crystal, symmetry, system, method, density of states within about 0.2 eV of the Fermi level [states/eV per atom]
Zr3In2Si, "P4/mmm, No. 123", on the lattice of Zr3In2Al, r²SCAN+SOC, 0.557